Simulation summary

* barium manganese iron oxide (Ba2MnFeO6) (space group P4/mmm): PBEsol elastic constant C13 109.6 GPa, elastic constant C33 255.2 GPa, elastic constant C44 123.7 GPa, largest spin moment on one atom 2.695 μB
* silicon(IV) selenide (SiSe2) (space group Pa-3): PBEsol+D3 density of states within about 0.4 eV of the Fermi level 0.401 states/eV per atom, energy relative to the Ibam structure 281.6 meV/atom